PdPtSn4 (P4/mmm, tetragonal) was studied in r2SCAN, where its elastic shear modulus equals 26.8 GPa, its tensile modulus equals 73.7 GPa, its Poisson ratio (ν) equals 0.38, its theoretical density equals 9.49 g/cm^3, its bulk modulus B equals 98.6 GPa and its universal anisotropy index A^U equals 0.01.